Calculated properties

compound, symmetry, case, method, remark, result
AgHf, P4/nmm, -, PBEsol, -, compression modulus 133 GPa
TiTaPtAl3, Amm2, -, PBEsol, -, formation energy from the elements -0.55 eV per atom
LiAuPtTi, I4̄m2, -, PBEsol, -, compression modulus 146 GPa
AlGa₂AsSb₂, Imm2, -, LAK, -, directionally averaged hole effective mass (harmonic mean) 0.154 mₑ
Ta₂Hf₂CN₃, P4mm, -, PET-OMat-S (machine-learned potential), -, formation energy from the elements -1.30 eV per atom
A15 AuV₃, Pm3̄n, "+2.4% biaxial strain in the (001) plane, other dimensions held", r2SCAN+SOC, "doubtful: the average over energy may be far from the value at the Fermi level itself, and can even change the other way", density of states within about 0.2 eV of the Fermi energy 1.662 states/eV per atom
KTlS2, P-6m2, -, PET-OMat-S (machine-learned potential), -, average volume per atom 31.3 Å^3/atom
RhCoLa₂Si₆, Amm2, -, HSE06, -, average volume per atom 17.1 Å^3/atom
AlGaB₂N₄, R3m, -, LAK, -, directionally averaged hole effective mass (harmonic mean) 0.645 mₑ
RbCsH₂Se₂, Pm, -, MACE-MPA-0 (machine-learned potential), doubtful: it relaxed to a cell whose proportions differ from the given one's by over 8%, Hill-averaged shear modulus G_H 5.19 GPa; E_Hill 13.67 GPa; isotropic Poisson ratio (VRH) 0.316; longitudinal sound velocity v_l (polycrystalline) 2.409 km/s; polycrystalline transverse sound velocity 1.248 km/s; Debye temperature (elastic) 131.8 K
Al₂IrNb, P4/mmm, -, PET-OMAD-S (machine-learned potential), -, Hill-averaged shear modulus G_H 88.68 GPa; E_Hill 228.2 GPa; single-crystal elastic constant C11 303.1 GPa; single-crystal elastic constant C12 110.7 GPa; single-crystal elastic constant C13 137.7 GPa; single-crystal elastic constant C33 230.1 GPa
AlGaPt₂Zr₂, P6̄m2, -, r2SCAN, -, formation energy from the elements -1.02 eV per atom